First-principles data

Task: estimate the HSEsol result for rhombohedral AgAuCl₂ (R3̄m).
Answer: calculated electronic band gap 2.76 eV

Task: estimate the DFT-HSE06 result for tetragonal Sr₂AgHg₂(AsO₄)₃ (I4₁/acd).
Answer: calculated electronic band gap 2.62 eV

Task: estimate the r2SCAN+rVV10 result for orthorhombic Zn₃Sn₂P₄Te (F222).
Answer: calculated electronic band gap 1.03 eV

Task: estimate the DFT-r2SCAN result for D023 MgAg₃.
Answer: calculated electronic band gap 0.00 eV

Task: estimate the DFT-HSE06 result for Ge2SiAs (R-3m).
Answer: calculated electronic band gap 0.55 eV

Task: estimate the HSE06+D3 result for hexagonal BaTe₂ (P6₃/mmc).
Answer: calculated electronic band gap 1.79 eV

Task: estimate the DFT-r2SCAN result for cubic Cu₃Ag₆Zn₂Si₂ (I4̄3m).
Answer: calculated electronic band gap 0.00 eV

Q: What does DFT-HSE06 give for TlCuCd2Sb2Se4S2 (I-4)?
A: The calculated electronic band gap is 1.88 eV.

Task: estimate the DFT-r2SCAN result for rhombohedral CoRu₃Sb₉Te₃ (R3̄).
Answer: calculated electronic band gap 0.39 eV

Task: estimate the r2SCAN+rVV10 result for cubic CuCdAl₃Sb₄ (P4̄3m).
Answer: calculated electronic band gap 0.00 eV

Task: estimate the DFT-HSE06 result for orthorhombic CaSiAs₂ (Pna2₁).
Answer: calculated electronic band gap 1.99 eV

Task: estimate the r2SCANh result for TiO2 (R3).
Answer: calculated electronic band gap 3.18 eV
When TiO2 (phase not stated) is measured, the band gap is 3.05 eV (at T above 800 K).

Q: What does DFT-HSE06 give for CuHg2GaS4 (I-4)?
A: The calculated electronic band gap is 0.98 eV.

Task: estimate the r2SCAN+rVV10 result for rhombohedral ZnAlBiTe (R3m).
Answer: calculated electronic band gap 0.75 eV

Task: estimate the DFT-HSE06 result for trigonal CuSbTe₂ (P3m1).
Answer: calculated electronic band gap 0.81 eV

Task: estimate the DFT-HSE06 result for Ga2As2HBr (R3m).
Answer: calculated electronic band gap 1.85 eV